First-principles data

When RbRuO3 (space group P63/mmc) is calculated with DFT (r2SCAN), the formation energy is -1.4 eV atom⁻¹.

We ran r2SCAN+U on the potassium lithium manganese oxide K2Li3Mn4O10 (space group P1, triclinic) and found that its net spin moment is 0.0 μB per atom.

We ran DFT (r2SCAN) on KBrO3 (space group R3m, rhombohedral) and found that its net spin moment is 0.0 μB per atom.

In the lab, MnS (α, Fm-3m) shows an ordered moment of 5 μB (for Mn, low temperature, neutron diffraction). We ran hybrid DFT (HSE06) on the manganese sulfide MnS (space group P6_3/mmc, hexagonal) and found that its max. atomic moment is 4.40 μ_B, its saturation magnetisation μ_0M_s is 0.00 T and its energetic preference for ferromagnetism over the lowest-lying alternative ordering is -149 meV per magnetic atom.

When the sodium thallium manganese oxide NaTlMn2O8 (space group I-4, tetragonal) is calculated with DFT (r2SCAN), the V/N is 14 Å^3/atom.

When PtIn2Br6 (space group Fm-3m) is calculated with r2SCAN+rVV10, the formation energy is -0.6 eV atom⁻¹.

When the potassium iridium fluoride KIrF5 (space group C2/c, monoclinic) is calculated with DFT (r2SCAN) (remark: the magnetic order is undecided), the max. atomic moment is 0.49 μ_B, the saturation magnetisation μ_0M_s is 0.00 T and the energetic preference for ferromagnetism over the lowest-lying alternative ordering is -1 meV per magnetic atom.

We ran hybrid DFT (HSE06) on Ag2PdBr4 (space group C2/m) and found that its computed band gap is 1.3 eV.

When the lanthanum manganese germanide LaMnGe2 (space group I-4m2, tetragonal) is calculated with DFT (r2SCAN), the V/N is 21 Å^3/atom.

We ran DFT (r2SCAN) on Li2MnReO6 (space group R-3) and found that its formation energy is -2.0 eV atom⁻¹.

When ordered AgBr0.5Cl1.5 (space group R-3m, rhombohedral) is calculated with hybrid DFT (HSE06), the computed smallest direct gap is 2.03 eV.

When La2PdH3O2 (space group C2/m) is calculated with DFT (r2SCAN), the formation energy is -1.9 eV atom⁻¹.